Computed values

According to PET-MAD, by classical dynamics, CoAlSi (space group Pnma) (temperature: 1600) has an average coefficient of linear thermal expansion between 300 K and 1600 K from MD simulations using a universal machine-learning potential of 11.9 ppm/°C. According to PET-OMat, by classical dynamics, ScIn (space group P4/mmm) (temperature: 1600) has an average coefficient of linear thermal expansion between 300 K and 1600 K from MD simulations using a universal machine-learning potential of 22.8 ppm/°C.